SnCu₂Br₆ (space group R3̄), at p = 2 GPa by r²SCAN+D3(BJ) (remark: without LO-TO splitting) → highest zone-center phonon 220 cm⁻¹
Cu2CdSnSe3Te (space group Cm) by BEEF-vdW → volume 28 Å³ per atom
TiVS3Se (space group Cm) by rVV10 → volume 20 Å³ per atom
ordered Zn₀.₂₅Cd₀.₇₅Te (space group R3m) by PBEsol (remark: doubtful) → mean electronic relative permittivity 9.156, long-wavelength refractive index (mean over directions) 3.026